Crystal; Symmetry; System; Method; Interatomic distance of the most elongated Al-N neighbor pair at 0% strain in tension [angstrom]; Interatomic distance of the most elongated Al-N neighbor pair at 1% strain in tension [angstrom]; Interatomic distance of the most elongated Al-N neighbor pair at 2.5% strain in tension [angstrom]; Interatomic distance of the most elongated Al-N neighbor pair at 5% strain in tension [angstrom]; Interatomic distance of the most elongated Al-N neighbor pair at 7.5% strain in tension [angstrom]; Interatomic distance of the most elongated Al-N neighbor pair at 10% strain in tension [angstrom]
AlN; #186; B4 phase, fixed isotropic pressure 4 GPa, tensile axis [2-1-10], all other stresses relaxed, hydrostatic state as the reference for stress and strain; DFT (r2SCAN); 1.875; 1.881; 1.889; 1.903; 1.918; 1.932